(112̄0)-oriented ordered Cd₀.₅Hg₀.₅S surface [No. 160], 10.5-Å-thick slab by r2SCAN+SOC (remark: doubtful: it includes the strain energy of another functional's geometry) → surface energy 0.4 J/m²
HfZrTiS6 [R3] by PBE+D3(BJ) → electron effective mass 0.57 electron masses
ZrS3 [P21/m], under +2% of biaxial strain in the (001) plane by DFT-r2SCAN → calculated widest gap near the Fermi level 1.597 eV, calculated gap between filled and empty levels 1.597 eV; vs observed: unstrained ZrS3 (ZrSe3 type, P21/m): optical gap 2.2 eV (optical absorption)
gallium(III) arsenide [No. 164], neutral vacant Ga site, 36-atom supercell by DFT-PBE → mean outward shift of the defect site's first shell of neighbours 0.012 Å, largest shift of a host atom 0.278 Å